Calculated properties

PW91 run on AgCuNiSn (F-43m) finished: volume per atom = 15.5 Å^3/atom
PET-OMat-S (machine-learned potential) run on GaAl2Sb3 (P3m1) finished: volume per atom = 30.2 Å^3/atom